DFT results

The removal of one surface atom as H2O(g) on rearranged form of amorphous SiO2 with F, after adsorbing 4.1 HF per nm² (1.45 nm² cell) was studied in RPBE//r2SCAN+rVV10 (remark: not checked against measurements; a rebuilt layer, which a real surface needn't reach; an upper bound; one patch of a glass that a learned potential made), where its energy required for removal at the least strongly held site found, any ligands being taken from the surface equals 0.41 eV.
Cl in fcc Rh: grain-boundary diffusion, Σ9 (114)[1-10] symmetric tilt was studied in DFT (PBEsol) (remark: the same calculation in r2SCAN missed its lab check), where its energy barrier for migration along [1-10] of the pair formed by Cl on a Rh site and a Rh vacancy equals 1.49 eV, its energy barrier for migration along [22-1] of the pair formed by Cl on a Rh site and a Rh vacancy equals 2.01 eV and its barrier to chlorine migration by an interstitial or interstitialcy mechanism along [1-10] equals 1.02 eV.